Calculated properties

Compound; Space group; Case; Functional; Remark; Enthalpy of dissolution of the solute from its elemental form [eV]
hexagonal Ga3Ti2Zr3; P63/mcm; dilute-limit S incorporation; DFT-r2SCAN; "it replaces Ga; with a chemical potential of -1.44 eV for the replaced atom"; -3.53
β-brass (ZnCu); -; dilute-limit Al incorporation; DFT-r2SCAN; "it replaces Zn; with a chemical potential of -0.18 eV for the replaced atom"; -0.54
cubic GaSc3N; Pm-3m; dilute-limit Pt incorporation; DFT-r2SCAN; "it replaces Ga; with a chemical potential of -2.04 eV for the replaced atom"; -3.14
fct PtFe; -; dilute-limit Sc incorporation; DFT-r2SCAN; "it replaces Fe; with a chemical potential of -0.43 eV for the replaced atom"; -2.34
hexagonal Pt2Ca; P63/mmc; dilute-limit Sn incorporation; DFT-r2SCAN; "it replaces Pt; with a chemical potential of -0.75 eV for the replaced atom"; -0.50
hexagonal Ni9BaAs5; P63/mmc; dilute-limit Mn incorporation; DFT-r2SCAN; "it replaces Ni; with a chemical potential of -0.41 eV for the replaced atom"; -0.25